formula, symmetry, system, theory, remark, electron effective mass [m_e], experiment
CaSrZr2O6, P4/mmm, -, DFT (PBEsol), -, 0.49, -
Sb4GaVO10, Cm, -1.6% biaxial strain in the (001) plane, DFT (PBE), doubtful, 3.50, -
trigonal AlSbO4, #154, -, PBE+D3(BJ), -, 0.67, -
Ti2ZrSnO8, I-4, -, DFT (PBEsol), -, 1.16, -
Cd5SSe4, R3m, -, DFT (PBEsol), -, 0.06, -
monoclinic Hf2N2O, #15, -3% equibiaxial strain in (001), rSCAN, -, 0.74, -
orthorhombic Sb2Se3, #62, "+2% biaxial strain in (100), no Poisson relaxation", DFT-LDA, doubtful, 0.31, unstrained Sb2Se3 (Pnma): electron mass = 2.2 m_e
GaS, -, free-standing 2D crystal, r2SCAN+rVV10, -, 0.57, -